1. gaseous SBr, name: sulfur monobromide: ωB97M-V//ωB97X-D3(BJ) change in the cation's energy on relaxing from the neutral's geometry -0.11 eV, change in the anion's energy on relaxing from the neutral's geometry -0.13 eV
2. clean (110)-oriented GaAs surface, surface Ga atom (bonded to 3 As, and to O of the adsorbate; 0.5 Å below the adsorbate-free surface's top heavy atom; one of 2 alike) beside the adsorbed product of the step MoO2Cl2 → MoO2Cl* + Cl*, surface concentration Γ = 0.74 nm⁻²: PBEsol ΔSCF on r2SCAN+rVV10 geometries (remark: its lab check passed, but had no case like this; the product may have lower forms) core-level Ga 2p3/2 binding-energy shift (relative to the substrate's own line) 0.06 eV
3. cubic cobalt aluminide (Pm-3m, #221), suspended (110)-oriented film, 1.2 nm in thickness,, [001] transport, 6 ML slab, 300 K: r2SCAN on rescaled PBEsol geometries (remark: not checked against measurements) ballistic conductance per width (Fermi level shifted by -0.2 eV) 10.5 G₀/nm, ballistic conductance per width (Fermi level shifted by -0.1 eV) 11.1 G₀/nm, ballistic conductance per width (Fermi level shifted by +0.1 eV) 9.47 G₀/nm, ballistic conductance per width (Fermi level shifted by +0.2 eV) 9.76 G₀/nm
4. amorphous In-Ga-Zn-O (In:Ga:Zn = 3:2:1), O atom (bonded to 1 In, 2 Ga and 1 Zn; 3.50 Å from the defect) at interstitial H (charge -1; as a hydroxyl; nearest metals Ga at 2.4 Å, In at 2.8 Å, In at 2.9 Å, In at 3.1 Å and Ga at 3.1 Å): HSE06 on r2SCAN geometries (remark: such values missed their lab check; a learned potential made the glass; metals trap two of the electrons, and in HSE06 such forms are almost never as stable as charge +1; includes a lasting rearrangement of the glass) quadrupole coupling C_Q of ¹⁷O -2.51 MHz